| crystal | symmetry | theory | energy of formation [eV/atom] |
|---|---|---|---|
| Sc2ON | Fd-3m | r²SCAN | -2.77 |
| IBr3Cl2 | C2/c, No. 15 | rev-vdW-DF2 | -0.06 |
| Ba2SrNbO5(OH) | P21 | r²SCAN | -2.86 |
| Cs2PdCl5 | I4/mmm, No. 139 | r²SCAN+rVV10 | -1.61 |